Calculated properties

BaSrTiO4 (P4/nmm, tetragonal)
functional: DFT-r2SCAN
bulk modulus: 124 GPa

Ag2BeSiO4 (Pca21)
functional: DFT-HSE06
net magnetic moment: 0.00 μB per atom

PdInSb (P42/mmc)
functional: DFT-r2SCAN
formation energy: -0.40 eV per atom

SrCa2Al6C6 (P-3m1, trigonal)
functional: DFT-HSE06
theoretical band gap: 1.24 eV

Re2BC (P-6m2, hexagonal)
functional: DFT-r2SCAN
volume: 10.2 Å³ per atom

MgZrAs2 (P63mc, hexagonal)
functional: DFT-r2SCAN
density: 5.28 g/cm³
energy above competing phases: 8 meV/atom
cohesive energy: 4.29 eV/atom
states at Fermi level: 0.23 per eV per atom

NbW3Mo2 (Imma), (121) surface
functional: DFT-r2SCAN
surface energy: 3.47 J/m²

InAlF4 (Cc, monoclinic)
functional: DD-r2SCANH with spin-orbit coupling
theoretical band gap: 4.05 eV

wolframite-type ScTaO4 (P2/c), (010) surface, slab: large
functional: the study of adsorption in HSE06+D4 (starting from r2SCAN's structures)
adsorption energy of OH by HSE06+D4: 1.98 eV

Ba8Ga3 (C2/m), (40-1) surface
functional: r2SCAN+rVV10
surface energy: 0.49 J/m²

Na2MgB4C4 (P2/c, monoclinic)
functional: r2SCAN+rVV10
density: 2.60 g/cm³
energy above competing phases: 23 meV/atom
cohesive energy: 5.62 eV/atom

stannite Cu2CdSiTe4
functional: r2SCAN+rVV10
density: 5.86 g/cm³
energy above competing phases: 8 meV/atom
cohesive energy: 3.26 eV/atom
observed: density = 5.8811 g/cm³ (tetragonal, calculated from X-ray cell)